First-principles data

Compound & Space group & Method & Calculated band gap [eV] \\
\hline
YAlO3 & R-3c & DFT (PBE) & 5.08 \\